Simulation summary

compound  symmetry  system  functional  remark  result
wet-etch step in which aqueous F⁻ together with NH4⁺ breaks the Si-O bond of Si(OSiH3)(OH)F-OSiH3 (cluster model for SiO2)  -  associative mechanism, 3 additional explicit waters, preformed etchant complex at 1 mol/L  ωB97M-V/SMD//B3LYP-D4  this method missed its lab check  Gibbs free energy of the reactant complex relative to the separated reactants at 25 °C 16.9 kJ/mol; Gibbs free energy of the first intermediate (adduct) relative to the separated reactants at 25 °C -0.1 kJ/mol; ΔG(separated reactants → adduct Int2) at 25 °C 63.4 kJ/mol; free energy at 25 °C of the third activated complex (cleavage of the Si-O bond) with the separated reactants taken as zero 63.8 kJ/mol; relative Gibbs energy of the post-reaction complex (25 °C, separated reactants as zero) 9.1 kJ/mol
polar orthorhombic (Pca21) HfO2 with Nd on 6.25% of the cation sites and compensating vacancies on 1.56% of the O sites  -  (111)-oriented film at 0% epitaxial strain, biaxial, one Hf30Nd2O63 special quasirandom structure, uniform switching through the t-phase  DFT-PBEsol  not checked against measurements; the tetragonal structure is distorted  energy barrier to polarisation reversal, ΔEb 60.5 meV per formula unit; energy of the switched state relative to the initial state, with the dopant sites unchanged 31.5 meV per formula unit; c-axis spontaneous polarization, half the polarization change on switching 48.8 μC/cm²
clean (111)-oriented copper surface  -  one impact of a neutral 25 eV Kr atom, normally incident on a substrate at 0 K, aimed 0.1 Å off the outermost copper atom, along a line 0.10 Å from top-layer copper and 1.36 Å from copper 2.1 Å beneath the top  r2SCAN molecular dynamics  not checked against measurements; a longer run might end differently; one trajectory, not a mean  number of substrate bonds left broken 0.00
amorphous gallium-zinc oxide (1:1 Ga:Zn)  -  Zn atom (neighbours O at 1.93, 1.95 and 2.06 Å; H at 1.61 Å; nearest metal Zn at 2.58 Å; 1.61 Å from the defect) at an O vacancy holding two H (charge 0; as two H on metals; the missing O was bonded to 2 Ga and 1 Zn; nearest metals Ga at 1.7 Å, Ga at 2.9 Å, Ga at 3.1 Å, Zn at 3.6 Å and Ga at 3.7 Å)  DFT-r2SCAN  not checked against measurements; a learned potential made the glass; includes a lasting rearrangement of the glass; with the core hole its sign may differ  ΔEB(Zn 1s, initial state) with respect to the pristine-film Zn average 0.30 eV; initial-state Zn 1s core-level binding energy shift relative to the same atom in the defect-free structure -0.46 eV
magnesia (MgO)  -  Ga dopant on a Mg site, total magnetic moment 1 μB for q = 0 and 0 μB for q = -1  DD-r2SCAN  one charge is never the lowest (negative U); such values missed their lab check  emission linewidth at 0 K for hole capture by the -1 charge state 0.78 eV
Si2Cl6 adsorbed on the Si-terminated (111) face of CoSi2 after preadsorption of 3.6 CO species per nm²  -  in-plane cell area 1.12 nm²  rev-vdW-DF2  -  q_ads (Bader) -0.01 e; work function change upon adsorption, ΔΦ -0.32 eV; highest harmonic vibrational frequency of the adsorbate 593 cm^-1
cleavage of the Al–O bond by H3PO4 in water for the Al(OH)F(H2O)-OAl(OH)2(H2O) cluster model of Al2O3  -  microsolvated by 3 extra waters, 1 mol/L etchant, metal binds the entering ligand first  ωB97M-V/C-PCM//B3LYP-D4  this method missed its lab check; includes the metal's uptake of water; the metal may hold too few waters; forms with a further bridge, which can be much lower, were left out  Gibbs free energy of the reactant complex relative to the separated reactants at 25 °C -74.1 kJ/mol; free energy of the Al–O bond-forming transition state TS1 relative to the isolated reactants at 25 °C -33.9 kJ/mol; G(intermediate) − G(separated reactants) at 25 °C (bond intact, new non-aqua ligand on the metal) -104.2 kJ/mol; G(TS2) − G(separated reactants) for the Al–O bond-breaking step at 25 °C -32.8 kJ/mol; relative Gibbs energy of the post-reaction complex (25 °C, separated reactants as zero) -87.4 kJ/mol
aniline adsorbed on GaN(10-10), with one OH on each top Ga and one H on each top N  -  1.01 intact molecules per nm²  ωB97M-V//r2SCAN+rVV10  not checked against measurements  E_ads (negative for stable adsorption) -0.74 eV
α-aluminium oxide  -  Si dopant on an Al site adjacent to a Hf dopant on an Al site, net charge 0 e  DFT-r2SCAN  such values missed their lab check  O 1s binding-energy shift from the defect-free crystal in the initial-state approximation (average of 3 atoms 1.9 Å from the defect center) -0.77 eV; O 1s binding-energy shift from the defect-free crystal in the initial-state approximation (average of 3 atoms 2.5 Å from the defect center) 0.87 eV; O 1s binding-energy shift from the defect-free crystal in the initial-state approximation (average of 3 atoms 3.1 Å from the defect center) -0.33 eV
amorphous In-Ga oxide (In:Ga = 1:2)  -  In atom (bonded to 5 O; 3.84 Å from the defect) at an O vacancy (charge +2; the missing O was bonded to 1 In and 2 Ga; nearest metals Ga at 2.1 Å, Ga at 2.2 Å, In at 2.9 Å, In at 3.3 Å and Ga at 3.4 Å)  DFT-r2SCAN  not checked against measurements; a learned potential made the glass; without the cell's charged background, about 0.2 eV higher per unit of positive charge; with the core hole its sign may differ  ΔEB(In 1s, initial state) with respect to the pristine-film In average 0.14 eV; initial-state In 1s core-level binding energy shift relative to the same atom in the defect-free structure 0.24 eV
wolfram (W)  No. 229  ordered V-for-W substitution (1 per 16 W sites), uncharged W15V ordered cell, symmetry Pm-3m, pulled along [100] under uniaxial stress  DFT-r2SCAN  -  strain energy at 15% tensile strain 309.3 meV/atom; strain energy at 17.5% tensile strain 382.8 meV/atom; strain energy at 18.8% tensile strain 419.0 meV/atom; strain energy at 20% tensile strain 454.2 meV/atom
the reaction Ni(tmeda)* → Ni(CH3N(CH3)CH2CHN(CH3)CH3)* + H* on Ni/Si-terminated NiSi(010) (axes b < a < c)  -  tmeda: tetramethylethylenediamine  rev-vdW-DF2  the barrier may be too low, as DFT didn't follow the whole path; the barrier may be far too high, as the path may not begin at the reactant's lowest pose  C–H distance in the transition state, breaking bond 1.88 angstrom; modulus of the imaginary harmonic frequency of the transition structure on a rigid slab 395 cm^-1; net Bader charge on the adsorbate in the activated complex 0.13 e; change in forward activation energy on including zero-point energy -0.23 eV
MgZnSe2  P-4m2  interstitial O, an ordered alloy, in the growth that favours it most, with chemical potentials relative to the elements of -3.18 eV for O  r2SCAN+rVV10 with HSE06 band edges  a lower state may be missing; not checked against measurements  formation energy at the VBM for charge state +2 2.85 eV; formation energy at the VBM for charge state +1 2.11 eV; formation energy at the VBM for charge state 0 2.37 eV; formation energy at the VBM for charge state -2 6.05 eV; defect formation energy E^f for a mid-gap Fermi level 2.37 eV
amorphous gallium-zinc oxide (2:1 Ga:Zn)  -  O atom (bonded to 2 Ga and 1 Zn; 1.99 Å from the defect) at interstitial H (charge +1; as a hydroxyl; nearest metals Ga at 2.3 Å, Ga at 2.6 Å, Ga at 2.7 Å, Ga at 3.1 Å and Ga at 3.3 Å)  LAK on r2SCAN geometries  such values missed their lab check; a learned potential made the glass; includes a lasting rearrangement of the glass  ¹⁷O C_Q 3.88 MHz
zirconium-doped, cation-deficient AlN, hexagonal BN-like polymorph with planarity enforced, 6.25% dopant and 2.08% compensating vacancies on cation sites  -  in-plane lattice fixed to that of wurtzite (0001) at 0% biaxial strain, one Al44Zr3N48 special quasirandom structure  DFT (LDA)  not checked against measurements  relative energy with respect to the wurtzite film 294.6 meV per formula unit
gas-phase ligand transfer Rh(hfacac)(CO)2 + AlCl3 -> RhCl(CO)2 + Al(hfacac)Cl2  -  hfac: hexafluoroacetylacetonate  PBE0-D3(BJ)//ωB97X-D3(BJ)  not checked against measurements  ΔH of reaction at 298 K -28.0 kJ/mol